* Fe [Im-3m], cleavage through a sheet of Ni on Fe sites in the (110) plane, 4.55 Ni per nm² or 1 per 4 primitive cells of the plane, neutral cell, cut between atomic planes 1.97 Å apart: r2SCAN on rescaled PBEsol geometries (remark: the same calculation in PBEsol missed its lab check) segregation energy per Ni atom from the bulk to the relaxed fracture surface (negative for an embrittler) -0.23 eV, relaxed (W_sep − W_sep,pure)/W_sep,pure -3.2 %